HSE06 on r2SCAN geometries run on amorphous InGaZnO4, O atom (bonded to 2 In, 1 Ga and 1 Zn; 3.26 Å from the defect) at an O vacancy holding one H (charge +1; as H on metal; the missing O was bonded to 3 In and 1 Ga; nearest metals In at 1.9 Å, In at 2.1 Å, Ga at 2.4 Å, In at 2.4 Å and Ga at 3.3 Å) (remark: such values missed their lab check; a learned potential made the glass; includes a lasting rearrangement of the glass) finished: ¹⁷O QCC (C_Q) = 1.54 MHz